Formula	Space group	System	Functional	Result
VMoSiGe3	Cm	-	MS-PBEl	density of states within about 0.4 eV of the Fermi energy 0.361 states/eV per atom
In4B2As3Sb3	P3m1	on the lattice of Ga4B2As3Sb3	optB88-vdW	density of states within about 0.4 eV of the Fermi energy 0.223 states/eV per atom
In₃Ni₃Rh₃ScY₂	Imm2	biaxial ε_∥ = +1%, (010) plane	HSE06	density of states within about 0.4 eV of the Fermi energy 0.470 states/eV per atom; E(ε) − E(0) 2.517 meV atom⁻¹; average in-plane stress (tensile positive) 2.190 GPa
Sn₄AuPtMg₂Ba₄	Imm2	-	PBEsol	density of states within about 0.4 eV of the Fermi energy 0.762 states/eV per atom; Voigt–Reuss–Hill shear modulus 13.99 GPa; E_Hill 37.21 GPa; polycrystalline Poisson's ratio ν (Hill average) 0.330; polycrystalline longitudinal elastic wave velocity v_l 2.938 km s⁻¹; polycrystalline transverse sound velocity 1.480 km s⁻¹
PtRuO₄	Cmmm	-	PBEsol	density of states within about 0.4 eV of the Fermi energy 0.541 states/eV per atom; degree of spin polarisation around E_F 5.87 %; max. atomic spin moment m_s 0.190 Bohr magnetons
GaNb₅	P2/m	-	r2SCAN+SOC	density of states within about 0.4 eV of the Fermi energy 0.863 states/eV per atom
Sc₂SiO₂	I4/mmm	-	r2SCAN+rVV10	density of states within about 0.4 eV of the Fermi energy 0.227 states/eV per atom
Y₂SbSe	C2/m	-	AM05	density of states within about 0.4 eV of the Fermi energy 0.396 states/eV per atom
PtZrHfTe₄S₂	Cm	-	HSE06	density of states within about 0.4 eV of the Fermi energy 0.230 states/eV per atom
ordered Hf₀.₅Zr₀.₅B	Amm2	-	r²SCAN	density of states within about 0.4 eV of the Fermi energy 0.549 states/eV per atom; maximum phonon frequency at Γ (simulation cell) 606.0 cm^-1; mixing enthalpy with respect to Cmcm HfB and Cmcm ZrB 4.261 meV atom⁻¹
V9Ti2Re	Cmmm	-	LDA	density of states within about 0.4 eV of the Fermi energy 1.485 states/eV per atom
PtZn2Al	P4/mmm	-	PBEsol	density of states within about 0.4 eV of the Fermi energy 0.259 states/eV per atom
Co₂LaBSi	I4mm	-	SOGGA	density of states within about 0.4 eV of the Fermi energy 0.541 states/eV per atom
Al₂In₄N₅As	P3m1	-	mTASK	density of states within about 0.4 eV of the Fermi energy 0.041 states/eV per atom
La2Co5PtAl4	Cmmm	-	r²SCAN	density of states within about 0.4 eV of the Fermi energy 0.655 states/eV per atom; degree of spin polarisation around E_F -33.80 %; max. atomic spin moment m_s 1.301 Bohr magnetons
HgZnAg₈Sr₂	P-6m2	-	PBEsol	density of states within about 0.4 eV of the Fermi energy 0.377 states/eV per atom